First-principles data

## Cs2PaF7 (space group C2/c)
r2SCAN meta-GGA results
magnetization M: 0.00 μ_B/atom

## CeScOs2Si4 (space group Immm, orthorhombic)
DFT (PBE) results
magnetization M: 0.00 μ_B/atom

## Li2PtO3 (space group C2/m, monoclinic)
r2SCAN+rVV10 results
magnetization M: 0.00 μ_B/atom

## Na2MnVO4 (space group Pc, monoclinic)
DFT (PBE) results
magnetization M: 0.50 μ_B/atom

## Sr2CoTcO6 (space group P-1, triclinic)
r2SCAN+U results
remark: the magnetic order is undecided
magnetization M: 0.20 μ_B/atom

## MnNbBr6 (space group P312, trigonal)
r2SCAN+U+rVV10 results
magnetization M: 0.00 μ_B/atom

## RbRh2Sb2 (space group I4/mmm, tetragonal)
r2SCAN meta-GGA results
magnetization M: 0.00 μ_B/atom

## AsCl5 (space group Pmmn, orthorhombic)
r2SCAN+D4 results
magnetization M: 0.00 μ_B/atom

## Lu2Se3 (space group Pnma, orthorhombic)
r2SCAN+rVV10 results
magnetization M: 0.00 μ_B/atom

## half-Heusler ScPdSb
r2SCAN+rVV10 results
magnetization M: 0.00 μ_B/atom

## ZrMnFe3P2 (space group Pmn21)
r2SCAN meta-GGA results
magnetization M: 0.00 μ_B/atom

## Rb2CuAuBr6 (space group P21/c)
HSEsol results
magnetization M: 0.00 μ_B/atom

## Ba2SeIBr (space group P2_1/m, monoclinic)
DFT (PBE) results
magnetization M: 0.00 μ_B/atom

## CeNi4B (space group P6/mmm)
DFT (PBE) results
magnetization M: 0.00 μ_B/atom

## Li2MnHfF8 (space group I-4, tetragonal)
r2SCAN+U results
remark: the magnetic order is undecided
magnetization M: 0.42 μ_B/atom

## SrEu(CO3)2 (space group R3m, rhombohedral)
r2SCAN+rVV10 results
remark: the magnetic order is undecided
magnetization M: 0.70 μ_B/atom